DFT results

1. thortveitite-type indium germanate, -2.4% equibiaxial strain in (100): TM strain-induced change in total energy 10.46 meV/atom, mean in-plane stress (negative in compression) -5.068 GPa
2. AuLiS (gold lithium sulfide) in Cmcm, #63: GGA-PBEsol formation energy per atom -0.66 eV atom⁻¹
3. W in Im-3m, -2.25% uniaxial strain along [111]: HSE mean density of states in a window of roughly ±0.2 eV centred on E_F 0.280 states/eV per atom, mean Fermi velocity ⟨v_F⟩ 10.31 10⁵ m/s
4. SnAl4SiS2 in I-4, #82: PET-OMat-S (machine-learned potential) shear modulus (VRH average) 29.66 GPa, Hill-averaged Young's modulus 75.55 GPa, C11 81.03 GPa, C12 46.00 GPa, C13 40.33 GPa, C33 85.46 GPa
5. LaCrC2 (lanthanum chromium carbide) in Amm2, #38, FM configuration: GGA-PBEsol atomic volume 14.1 A^3/atom
6. C14H12N2S4 in P-1, at 2 GPa: MGGAC calculated lowest direct band-gap energy E_dir 1.136 eV
7. FeS2I in C2/m, #12, +4.5% equibiaxial strain in (001): GGA-PBEsol length of lattice vector a 6.284 Å, b-axis length 3.633 Å, cell length c 7.536 Å, crystal density 4.959 g/cm³, nearest-neighbor distance averaged over all atoms 2.395 Å, minimum first-shell coordination distance d_min of Fe 2.313 Å
8. ZnFe2Se4 (zinc iron selenide) in C2/m, #12: HSE (remark: doubtful) atomic volume 20.2 A^3/atom